Calculated properties

[r2SCAN] half-Heusler YPdBi (space group F-43m): Wad on α-Al2O3(0001) (r2SCAN) = 1.13 J m-2, excess energy per unit area of the interface with (0001)-oriented sapphire at the r²SCAN level = 1.88 J m-2, r2SCAN adhesion-to-cohesion ratio on (0001) sapphire = 0.50
[r2SCAN] Cu2CdGeTe4 (space group I-42m): Wad on α-Al2O3(0001) (r2SCAN) = 0.48 J m-2, excess energy per unit area of the interface with (0001)-oriented sapphire at the r²SCAN level = 1.72 J m-2, r2SCAN adhesion-to-cohesion ratio on (0001) sapphire = 0.76
[r2SCAN] HfSb (space group P2_13): Wad on α-Al2O3(0001) (r2SCAN) = 1.19 J m-2
[r2SCAN] Rh3Ir (space group I4/mmm), partner: sapphire(0001), face: (0 0 1): Wad on α-Al2O3(0001) (r2SCAN) = 1.23 J m-2, r2SCAN adhesion-to-cohesion ratio on (0001) sapphire = 0.22
[r2SCAN] HfTiRu2 (space group P4/mmm): Wad on α-Al2O3(0001) (r2SCAN) = 2.40 J m-2
[r2SCAN] Sr2MgNi16 (space group R3m): Wad on α-Al2O3(0001) (r2SCAN) = 1.46 J m-2, r2SCAN adhesion-to-cohesion ratio on (0001) sapphire = 0.44
[r2SCAN] HfTaB2 (space group Amm2), partner: sapphire(0001), face: (1 1 0): Wad on α-Al2O3(0001) (r2SCAN) = 2.29 J m-2